Within rev-vdW-DF2, the reaction CH2NH2* → CHNH2* + H* on Si-terminated CoSi2(111) (remark: this method missed its lab check) is found to have an activation energy (E_a) relative to the adsorbed reactant state of 0.51 eV.
the dissociation of adsorbed CoI2 into adsorbed CoI and I on Co(0001) was studied in rev-vdW-DF2 (remark: this method puts whole depositions too far uphill), where its surface reaction energy ΔE, each adsorbate in its own cell equals 0.04 eV.
the sublimation 1/2 In2(C7H10F6NO2)2(Me)4(s) → InC9F6H16NO2(g) (C7H10F6NO2 has SMILES COCCNCC([O-])(C(F)(F)F)C(F)(F)F) (molecular crystal, space group P21/c, 2 formula units per primitive cell) was studied in r2SCAN-D4//rev-vdW-DF2 (remark: the same calculation in rev-vdW-DF2 missed its lab check on differences between like compounds), where its sublimation energy excluding zero-point and thermal contributions equals 130.5 kJ mol⁻¹ and its subl. enthalpy (298 K) equals 123.3 kJ mol⁻¹.
the gas-phase dissociation C6H5I⁺ → C6H4I (SMILES Ic1[c]cccc1) + H⁺ (parent molecule: iodobenzene) was studied in ωB97M-V//ωB97X-D3(BJ) (remark: not checked against measurements), where its dissociation energy (T = 0 K) equals 9.66 eV.
The reaction Mg-O + H2O → Mg-OH + H-O of one molecule with one Mg-O bond in amorphous MgSiO3 (at one 1.99 Å bond picked as typical, with the attacked Mg bonded to 5 O, and the leaving O to 1 Si and 2 Mg at angles of 121° and 145° to the bond, before the molecule comes) was studied in r2SCAN+rVV10 (remark: a learned potential made the glass), where its attacked-Mg Bader charge equals 1.71 e and its Bader charge of the leaving oxygen equals -1.63 e.
Within ωB97M-V//ωB97X-D3(BJ), gaseous IrO2Br (name: bromodioxoiridium) is found to have an O(2p) character of the attached electron's orbital at the anion's equilibrium geometry of 51 %, an Ir(5d) character of the attached electron's orbital at the anion's equilibrium geometry of 48 % and an RMS radius of the excess-electron orbital in the relaxed anion of 1.4 angstrom.
the gas-phase dissociative electron attachment e⁻ + MoO2Cl2(NMe3) → MoO2Cl(NMe3)⁻ + Cl was studied in r2SCAN-D4//ωB97X-D3(BJ) (remark: not checked against measurements; a ground state's spin is unsure), where its thermochemical threshold at 0 K equals 2.79 eV.
aqueous-phase Ge-O bond scission by H3PO4 in the SiGe oxide model cluster Ge(OH)3-OSi(OH)3 (3 extra explicit H2O, [etchant] = 1 M, associative alternative to the lowest pathway found) was studied in ωB97M-V/SMD//B3LYP-D4 (remark: this method missed its lab check), where its ΔG‡(25 °C, largest rise from reactants or any earlier minimum) equals 41.4 kJ mol⁻¹.